Computed values

Calculations on orthorhombic CdHg2S2Se in Cmc21, #36 with PET-MAD-S 1.6 (machine-learned potential) yield an energy of formation of -0.42 eV/atom. With MACE-MPA-0 (machine-learned potential), we obtain for Mo2Pt4Ni3 in C2/m an energy of formation of -0.24 eV/atom. Calculations on rhombohedral ordered HfAs0.5P0.5 in R-3m, #166 with HSE (remark: doubtful: it includes the strain energy of another functional's geometry) yield an energy of formation of -1.24 eV/atom. Calculations on triclinic Zn2Cd3HgS4Se2 in P1, #1 with PET-OMat-S (machine-learned potential) yield an energy of formation of -0.58 eV/atom. With MACE-MPA-0 (machine-learned potential), we obtain for tetragonal Ti2Sn in I4/mmm, #139 an energy of formation of -0.32 eV/atom. Calculations on orthorhombic Nb3AsP2 in Fdd2, #43 with GGA-PBEsol yield an energy of formation of -0.97 eV/atom. Calculations on orthorhombic InPd4BiSb2 in Imm2, #44 with r2SCAN+SOC (remark: doubtful: it includes the strain energy of another functional's geometry) yield an energy of formation of -0.41 eV/atom. Calculations on trigonal SnGeTe3 in P-31m, #162 with PET-OMat-S (machine-learned potential) (remark: doubtful: it includes the strain energy of another functional's geometry) yield an energy of formation of -0.14 eV/atom. With AM05, we obtain for orthorhombic TaCo in Cmcm, #63 (remark: doubtful: it includes the strain energy of another functional's geometry) an energy of formation of -0.22 eV/atom. Calculations on tetragonal ScTiTaO6 in P42nm, #102 with SevenNet-0+D3(BJ) (machine-learned potential) yield an energy of formation of -3.20 eV/atom. Calculations on trigonal Zr4CSb2As in P-3m1, #164 with HSE (remark: doubtful: it includes the strain energy of another functional's geometry) yield an energy of formation of -0.96 eV/atom. With r²SCAN, we obtain for Heusler YCu2In an energy of formation of -0.37 eV/atom. Calculations on orthorhombic Sc2MnRh3 in Cmmm, #65 with PET-OMat-S (machine-learned potential) yield an energy of formation of -0.74 eV/atom. Calculations on monoclinic Zr4Ir4Fe3Co in P2/m, #10 with MACE-MPA-0 (machine-learned potential) yield an energy of formation of -0.58 eV/atom. With PET-OMAD-S (machine-learned potential), we obtain for hexagonal Sc3RhIn3Sn2 in P-62m, #189 an energy of formation of -0.58 eV/atom. With LDA, we obtain for orthorhombic ordered Mg0.8Hg0.2Se0.2Te0.8 in Imm2, #44 (remark: doubtful: it includes the strain energy of another functional's geometry) an energy of formation of -0.73 eV/atom.